First-principles data

monoclinic HfO2 [P2_1/c], S_O–V_O, charge 0, on the O site with 3 Hf at 2.04 to 2.14 Å
functional: r²SCAN
remark: such values missed their lab check, which had only other elements; the frozen core may make Hf's shifts 10 to 20% too large
initial-state Hf 4f binding-energy shift from the perfect crystal (one atom 2.0 Å from the defect's centre): -0.48 eV
initial-state Hf 4f binding-energy shift from the perfect crystal (one atom 2.1 Å from the defect's centre): -0.04 eV
initial-state Hf 4f binding-energy shift from the perfect crystal (one atom 2.6 Å from the defect's centre): 0.10 eV
initial-state Hf 4f binding-energy shift from the perfect crystal (one atom 3.0 Å from the defect's centre): -0.08 eV
initial-state Hf 4f binding-energy shift from the perfect crystal (one atom 3.7 Å from the defect's centre): 0.17 eV
initial-state Hf 4f binding-energy shift from the perfect crystal (one atom 4.1 Å from the defect's centre): 0.14 eV

O-vacancy defect near the interface of an amorphous Al2O3 film on amorphous SiO2, 3.1 Å into the amorphous SiO2 from interface 1, at a site bonded to 2 Si
functional: TASK
remark: one site in one model; includes a wider rearrangement of the stack; the same calculation in HSE06 missed its lab check
transition level above valence band of amorphous Al2O3 (+2/0): 1.29 eV

Si-terminated IrSi(011) slab with Hf substituted at one Si site 4.5 Å below the surface, axes b < a < c
functional: RPBE on rescaled rev-vdW-DF2 geometries
remark: the same calculation in rev-vdW-DF2 missed its lab check on pure metals; a whole plane shifted sideways, so it may depend on the slab's size
substitution energy (Hf taken from solid Hf, Si returned to solid Si): 0.33 eV

an isolated pair of neutral Cl and I atoms, lowest electronic state found, relative to the separate atoms
functional: scalar-relativistic PBE0
remark: not checked against measurements
interaction energy (0.25 Å apart): 9363.5 eV
interaction energy (0.3 Å apart): 6233.8 eV
interaction energy (0.35 Å apart): 4211.4 eV
interaction energy (0.4 Å apart): 2957.1 eV
interaction energy (0.45 Å apart): 2151.7 eV
interaction energy (0.5 Å apart): 1616.1 eV

surface reaction Nb(CH3)3Cl2* + SiI3* ⟶ Nb(CH3)3Cl* + SiClI3* on the Si-terminated NbSi2(10-12) slab
functional: RPBE//rev-vdW-DF2
remark: this method puts whole depositions too far uphill
reaction energy (each species adsorbed separately): 0.20 eV

antipolar ZrO2 (orthorhombic, Pbca, No. 61) with site occupancies of 3.12% Y (cation) and 1.56% F (anion), stress-free, one quasi-random Zr31YO63F cell
functional: r²SCAN
remark: not checked against measurements
shortest edge of the pseudocubic cell: 5.054 Å
middle edge of the pseudocubic cell: 5.111 Å
longest edge of the pseudocubic cell: 5.276 Å

bare TiN (100) substrate, N atom (in C6H18N3Sn; bonded to 2 C and Sn) of reacted Sn(NMe2)4 (split into C6H18N3Sn (on Ti) and C2H6N (on Ti)), coverage 0.86 per nm²
functional: RPBE ΔSCF on r²SCAN+rVV10 geometries
remark: not checked against measurements; other products may be lower; the hole is probably overscreened in this small cell; a charge-transfer final state, so the main line may lie higher
core-level N 1s binding-energy shift (relative to N bonded to 2 C and Sn in gaseous Sn(NMe2)4, after adding the adsorbate-free surface's work function): -2.18 eV

amorphous phase of In-Ga-Zn-O with 5:1:6 cation stoichiometry, O atom (bonded to 1 Ga and 3 Zn; to 1 Ga and 2 Zn without the defect; 3.70 Å from the defect) at an O vacancy (charge +2; the missing O was bonded to 1 In and 3 Zn; nearest metals Zn at 1.8 Å, Zn at 2.4 Å, Zn at 2.5 Å, Zn at 2.9 Å and In at 3.2 Å)
functional: r²SCAN
remark: such values missed their lab check; a learned potential made the glass
quadrupole coupling C_Q of ¹⁷O: -3.70 MHz
field-gradient asymmetry η: 0.49

transformation of HF plus Ge(OH)3(OGeH3) into GeH3(OH) plus GeF(OH)3 under aqueous conditions, undissociated molecules at 1 mol/L in pure water, no explicit solvent
functional: ωB97M-V/C-PCM//B3LYP-D4
remark: checked against only a few measurements
Gibbs energy of reaction at 25 °C: -18.5 kJ/mol

amorphous SiO2 with 4.1 OH/nm², reaction Mo(CO)6 → Mo(CO)5* + CO, 1.45 nm² cell
functional: r²SCAN+rVV10
remark: one patch of a glass that a learned potential made; the slab has a lower form
Bader charge of the reacting O atom at the transition state: -1.49 e
Bader charge of the reacting Mo atom at the transition state: 1.46 e
Bader charge of the reacting C atom at the transition state: 1.17 e

aqueous conversion of [Cu(CH4N2O)(H2O)2]⁺ (T-shaped, singlet, ligand bound by 1 carbonyl O) to [Cu(CH4N2O)(H2O)]⁺ (linear, singlet, ligand bound by 1 carbonyl O), balanced by liquid water; ligand, in any protonation state: urea
functional: ωB97M-V/SMD//B3LYP-D4 with 12 explicit outer waters and a learned potential's vibrations
remark: not checked against measurements; unsure by about 10 kJ/mol
standard Gibbs energy change at 25 °C: 25.0 kJ/mol

Al(N(CH3)2)2(acac) adsorbed on Al/Ni-terminated NiAl(110), acac: acetylacetonate
functional: rev-vdW-DF2
zero-point energy change on adsorption: 0.06 eV
net Bader charge on the adsorbate: -0.32 e
work function change on adsorption (one adsorbate per 1.64 nm²): -1.48 eV
highest harmonic wavenumber of the adsorbate: 3123 cm-1

the reaction Al(acac)(CH3)* → Al(CH3)* + acac* on Al/Sc-terminated Al3Sc(111), acac: acetylacetonate
functional: r²SCAN+rVV10//rev-vdW-DF2
remark: this method puts whole depositions too far uphill
reaction energy (each species adsorbed separately): 0.09 eV

amorphous phase of In-Ga-Zn-O with 1:3:2 cation stoichiometry, Ga atom (bonded to 4 O; 3.05 Å from the defect) at an O vacancy holding two H (charge 0; as two H on metals; the missing O was bonded to 1 Ga and 3 Zn; nearest metals Ga at 1.8 Å, Zn at 2.0 Å, Zn at 2.2 Å, Zn at 2.2 Å and Ga at 3.0 Å)
functional: HSE06 on r²SCAN geometries
remark: such values missed their lab check; a learned potential made the glass
quadrupole coupling C_Q of ⁷¹Ga: 16.7 MHz

the aqueous cleavage of the Si-O bond of SiH3-OH by H3PO4, 3 further explicit waters, etchant at 1 mol/L, associative path
functional: LC-ωPBE-D3(BJ)/SMD//B3LYP-D4
remark: this method missed its lab check
Gibbs energy of the reactant complex relative to the separated reactants (25 °C): 14.4 kJ/mol
Gibbs energy of the first transition state relative to the separated reactants (Si-O forms and 2 H transfers, 25 °C): 58.0 kJ/mol
Gibbs energy of the intermediate relative to the separated reactants (adduct, 25 °C): 29.1 kJ/mol
Gibbs energy of the product complex relative to the separated reactants (25 °C): 6.9 kJ/mol

an O vacancy near the interface of La-doped HfO2/SiO2 on Si(001), 0.3 Å into the amorphous SiO2 from interface 3, the second interface of SiO2 with HfO2, total charge +1, reaction: H in the O vacancy → the vacancy + H on a nearby anion
functional: r²SCAN + harmonic transition-state theory
remark: one path at one site in one model; only H's modes are counted; no tunnelling; not checked against measurements
kinetic isotope effect on the forward rate, hydrogen over deuterium (at 125 °C): 2.1
kinetic isotope effect on the forward rate, hydrogen over deuterium (at 400 °C): 1.7
kinetic isotope effect on the reverse rate, hydrogen over deuterium (at 125 °C): 4.0
kinetic isotope effect on the reverse rate, hydrogen over deuterium (at 400 °C): 2.4